Formula & Symmetry & System & Functional & Result \\
\hline
Sc2GeSb2Se7 & P-3m1 & ε_biax = +0.75% in the (0001) plane & rev-vdW-DF2 & strain perpendicular to the (0001) plane -0.578 % \\
indium gallium zinc oxide & R3m & uniaxial strain ∥ [11-20]: +1% & PBEsol & mean transverse strain ε_trans -0.350 % \\
Zr3GeO8 & Pmmm & - & rigid-ion Morse (force field) & lowest Γ-point phonon frequency excluding acoustic modes (imaginary reported as negative) -28.31 cm⁻¹ \\
WMo2CrN4 & P3m1 & uniaxial strain ∥ [0001]: -1.5% & PBEsol & mean transverse strain ε_trans 0.394 % \\